Computed values

* awaruite (Ni3Fe), Pt on the Ni site (Pt_Ni), 1 in every 24 substituted: BEEF-vdW density of electronic states g(E) within roughly 0.4 eV on either side of the Fermi level 0.875 states/eV per atom, spin polarisation near the Fermi level -63.29 %, total spin moment ms of the cell 37.45 μ_B, highest spin moment of any atom 2.873 μ_B
* MnO2 (Pnnm), neutral native O interstitial (O_i), 24 atoms per supercell: r²SCAN density of electronic states g(E) within roughly 0.4 eV on either side of the Fermi level 0.063 states/eV per atom, total spin moment ms of the cell 0.000 μ_B, highest spin moment of any atom 2.690 μ_B
* NiZn2O4 (Imma), neutral O-site vacancy (V_O) (next to 2 Ni and 2 Zn), 28 atoms per supercell: r2SCAN-L density of electronic states g(E) within roughly 0.4 eV on either side of the Fermi level 0.286 states/eV per atom, spin polarisation near the Fermi level 11.99 %, total spin moment ms of the cell 2.511 μ_B, highest spin moment of any atom 0.697 μ_B
* Hf2SnS5Te (P3m1): HSE06+D3(BJ) density of electronic states g(E) within roughly 0.4 eV on either side of the Fermi level 0.094 states/eV per atom
* NbNiSn (F-43m), neutral native Nb interstitial (Nb_i), 24 atoms per supercell: HSE06 density of electronic states g(E) within roughly 0.4 eV on either side of the Fermi level 0.611 states/eV per atom
* La2Ir2Pt2P3 (I-4m2), neutral Pt-site vacancy (V_Pt), 36 atoms per supercell: r2SCAN+rVV10 density of electronic states g(E) within roughly 0.4 eV on either side of the Fermi level 0.346 states/eV per atom
* Ta3Ru (Pm-3n): r2SCAN+SOC density of electronic states g(E) within roughly 0.4 eV on either side of the Fermi level 0.595 states/eV per atom
* cubic ReO3: HSE06 density of electronic states g(E) within roughly 0.4 eV on either side of the Fermi level 0.206 states/eV per atom